Calculated properties

compound  space group  system  method  remark  result
PdNi$_6$  #71  -  GGA-PBEsol  -  mean density of states in a window of roughly ±0.2 eV centred on E$_F$ 1.644 states/eV per atom; DOS spin polarization near E$_F$ -79.62 %; maximum site-projected spin moment 0.667 μ_B
MnPtNi$_2$  #25  -  DFT-LDA  -  mean density of states in a window of roughly ±0.2 eV centred on E$_F$ 1.212 states/eV per atom; average band velocity magnitude at E$_F$ 2.227 10⁵ m/s; DOS spin polarization near E$_F$ -0.07 %; maximum site-projected spin moment 3.211 μ_B
Fe$_4$Co$_3$Ni  #123  -  GGA-PBE  -  mean density of states in a window of roughly ±0.2 eV centred on E$_F$ 0.941 states/eV per atom; DOS spin polarization near E$_F$ -67.79 %; maximum site-projected spin moment 2.830 μ_B
Zr$_2$InC MAX phase  #194  -  DFT-LDA  -  mean density of states in a window of roughly ±0.2 eV centred on E$_F$ 0.295 states/eV per atom
NbWS$_2$Se$_2$  #187  at 1 GPa  DFT-LDA  -  mean density of states in a window of roughly ±0.2 eV centred on E$_F$ 0.481 states/eV per atom
TiSe$_2$  #225  at 2 GPa  GGA-PBE  -  mean density of states in a window of roughly ±0.2 eV centred on E$_F$ 1.056 states/eV per atom; average band velocity magnitude at E$_F$ 2.456 10⁵ m/s; DOS spin polarization near E$_F$ 80.48 %; maximum site-projected spin moment 0.348 μ_B; enthalpy relative to the P42/nmc phase 52.35 meV atom⁻¹
Nb4AsP3  Cm  +3% biaxial strain in the (001) plane, other dimensions held  GGA-PBE  doubtful  mean density of states in a window of roughly ±0.2 eV centred on E$_F$ 0.165 states/eV per atom
VTaC$_2$  #166  +1% biaxial strain in the (0001) plane  optB86b-vdW  -  mean density of states in a window of roughly ±0.2 eV centred on E$_F$ 0.444 states/eV per atom; average band velocity magnitude at E$_F$ 4.646 10⁵ m/s
Zr$_3$Nb$_3$C$_4$  #156  at 5 GPa  GGA-PBE  -  mean density of states in a window of roughly ±0.2 eV centred on E$_F$ 0.507 states/eV per atom
TiMoN2  P63/mmc  +2% biaxial strain in the (0001) plane, other dimensions held  GGA-PBEsol  -  mean density of states in a window of roughly ±0.2 eV centred on E$_F$ 0.451 states/eV per atom
AuGaSe2  I-42m  -  GGA-PBE  -  mean density of states in a window of roughly ±0.2 eV centred on E$_F$ 0.810 states/eV per atom
Ti$_3$Nb$_2$N$_5$  #71  +2% biaxial strain in the (001) plane  r²SCAN  -  mean density of states in a window of roughly ±0.2 eV centred on E$_F$ 0.468 states/eV per atom; mean biaxial stress (tension positive) 10.03 GPa